Simulation summary

orthorhombic AsPPd in Pbcn, (100) surface by r²SCAN -> r2SCAN E_ads(H2S, molecular) -0.16 eV